- Cu substituting for Al at the Σ5 (310)[001] symmetric tilt grain boundary in θ-CuAl2, substituting for Al 1.7 Å from the boundary plane, one antisite atom per 0.91 nm²: r2SCAN (remark: not checked against measurements) bulk-to-segregation-site energy difference for the solute, substitutional in bulk CuAl2 as reference (negative = exothermic segregation) -0.16 eV
- Cu substituting for Al at the metastable form of the coincidence interface of Al-terminated θ-CuAl2(001) with Ta-terminated WC-type TaN(0001), one antisite atom per 1.08 nm², matched at 3:15 surface cells, rotated by 15°, TaN strained by 0.1% and -3.7%: PBEsol (remark: not checked against measurements; an idealized interface, with no sites tried inside the TaN; the clean interface may be only metastable) solute binding energy at the most stable site relative to a substitutional site in bulk CuAl2, negative if bound -0.21 eV